Q: What does r²SCAN give for theta-aluminum trifluoride?
A: The calculated smallest direct band-gap energy E$_g$,dir is 8.61 eV.
In experiments on AlF3 (R-3c), the band gap is 11.0 eV (approximate value).